zirconium cobalt boride (ZrCo$_3$B$_2$) (space group P6/mmm) by DFT (PBEsol) => average DOS within approximately ±0.2 eV of the Fermi level 0.547 states/eV per atom
titanium vanadium chromium nitride (Ti$_3$VCrN$_5$) (space group R3m) by hybrid DFT (HSE06) => average DOS within approximately ±0.2 eV of the Fermi level 0.211 states/eV per atom, spin polarization near the Fermi level -36.06 %, largest atomic spin magnetic moment 2.513 Bohr magnetons
aluminum molybdenum carbide (Al$_3$MoC$_4$) (space group R$\bar{3}$m) by hybrid DFT (HSE06) => average DOS within approximately ±0.2 eV of the Fermi level 0.319 states/eV per atom
Y$_4$Si$_5$Ge (space group C2/m), +1% uniaxial strain along [001], other dimensions held by DFT (PBEsol) => average DOS within approximately ±0.2 eV of the Fermi level 0.275 states/eV per atom, strain energy per atom 0.880 meV atom⁻¹, tension-positive uniaxial stress 1.470 GPa